{"compound": "alpha-cristobalite SiO2 (101) surface carrying 4.9 × 10¹⁴ single silanols/cm²", "system": "band of the bend of CH bonded to two C and Hf (mixed with the C-C stretch of CH bonded to two C and Hf; the 3rd highest in wavenumber of 6 such; 2 modes per cell) at the reacting site before the step O-Hf(C5H5)(NMe2)(OH)* + H2O → O-Hf(C5H5)(OH)2* + HNMe2 (earlier: HfCp(NMe2)3 binds at O-H and loses NMe2 as HNMe2, then H2O replaces the grafted group's NMe2 with OH, releasing HNMe2), simulation cell of 1.6 nm²", "method": "r²SCAN+rVV10", "remark": "not checked against measurements", "infrared intensity (per cell, field normal to the surface) [km/mol]": 0.3}
{"compound": "β-Si3N4(0001) with 6.0 NH2 and 6.0 NH per nm²", "system": "band of the symmetric Si-Cl stretch of Cl bonded to Si (mixed with the skeletal bend at SiH bonded to two Cl and N; one mode per cell) at the reacting site after the step N-H* + SiHCl3 → N-SiHCl2* + HCl, 1.5 nm² cell", "method": "rev-vdW-DF2", "remark": "not checked against measurements; the product may have lower forms; less sure, as it couples to atoms that were held", "infrared intensity (per cell, field normal to the surface) [km/mol]": 15}
{"compound": "bare amorphous InGaZnO4", "system": "band of the antisymmetric C-H stretch of CH3 bonded to Al (2 modes per cell) at the reacting site after the step AlMe2* → AlMe* + Me* (earlier: AlMe3 monomer dissociates at its bond to Me), simulation cell of 1.2 nm²", "method": "DFT-PBEsol", "remark": "not checked against measurements; one small patch, and a learned potential made the glass; the product may have lower forms; rough, from few k-points", "infrared intensity (per cell, summed over both in-plane directions) [km/mol]": 11}
{"compound": "amorphous HfO2 with 6.7 OH per nm²", "system": "band of the Hf-Cl stretch of Cl bonded to Hf (mixed with the antisymmetric Hf-O stretch of OH bonded to two Hf; 2 modes per cell) at the reacting site before the step O-HfCl3* + H2O → O-HfCl2(OH)* + HCl (earlier: HfCl4 binds at O-H and loses Cl as HCl), 1.2 nm² cell", "method": "rev-vdW-DF2", "remark": "not checked against measurements; one small patch, and a learned potential made the glass; less sure, as it couples to atoms that were held", "infrared intensity (per cell, field normal to the surface) [km/mol]": 40}
{"compound": "slab of Si(001) with an otherwise unterminated 2×1 surface", "system": "band of the rock of SiH2 bonded to two Ge (one mode per cell) at the reacting site before the step SiH2* → SiH* + H* (bridging neighbouring atoms of two dimers in one row (Ge and Ge)), simulation cell of 2.4 nm²", "method": "DFT-PBEsol", "remark": "not checked against measurements", "infrared intensity (per cell, field normal to the surface) [km/mol]": 0.5}
{"compound": "clean W(110)", "system": "band of the symmetric W-C stretch of C bonded to Mo, O and three W (mixed with the skeletal bend at C bonded to Mo, O and three W; the higher in wavenumber of 2 such; one mode per cell) at the reacting site after the step Mo(CO)6 → Mo(CO)5* + CO*, simulation cell of 1.1 nm²", "method": "rev-vdW-DF2", "remark": "not checked against measurements; the product may have lower forms", "infrared intensity (per cell, field normal to the surface) [km/mol]": 22}